When tetragonal As1 Ca2 Mg1 N1 (P4/mmm, tetragonal) is calculated with optB86b-vdW, the formation energy from the elements is -1.1 eV/atom.
We ran GGA-PBEsol on rhombohedral Al3 Mg2 Rh1 (R-3m, rhombohedral) and found that its formation energy from the elements is -0.4 eV/atom.
We ran LDA on tetragonal Li4 O4 Pt1 (I4/m, tetragonal) (remark: doubtful: it relaxed to a cell whose proportions differ from the given one's by over 8%) and found that its formation energy from the elements is -1.7 eV/atom.
When monoclinic Cd1 Cs4 Ge2 Zn1 (C2/m, monoclinic) is calculated with PBEsol+D3(BJ) (remark: doubtful: it includes the strain energy of another functional's geometry), the formation energy from the elements is -0.2 eV/atom.
We ran GAM on monoclinic As1 Cl3 Mg3 (Pm, monoclinic) and found that its formation energy from the elements is -1.0 eV/atom.
When monoclinic Cu3 In4 (C2/m, monoclinic) is calculated with LDA (remark: doubtful: it includes the strain energy of another functional's geometry), the formation energy from the elements is 0.1 eV/atom.
We ran HSE06 on orthorhombic C3 Hf4 N1 (Cmmm, orthorhombic) (remark: doubtful: it includes the strain energy of another functional's geometry) and found that its formation energy from the elements is -1.4 eV/atom.
When trigonal Be1 Cd3 Mg2 Te6 (P3m1, trigonal) is calculated with GGA-PBEsol, the formation energy from the elements is -0.5 eV/atom.
We ran GGA-PBEsol on trigonal Cl6 In1 Lu1 Pb1 (P312, trigonal) and found that its formation energy from the elements is -1.6 eV/atom.
When monoclinic Cr1 Cu5 (C2/m, monoclinic) is calculated with SevenNet-0 (machine-learned potential), the formation energy from the elements is 0.1 eV/atom.
When orthorhombic Ge2 Hf1 O8 Si1 (Pmmm, orthorhombic) is calculated with GGA-PBEsol, the formation energy from the elements is -2.3 eV/atom.
We ran HSE06 on cubic Al1 Ni1 Pb1 (F-43m, cubic) and found that its formation energy from the elements is -0.1 eV/atom.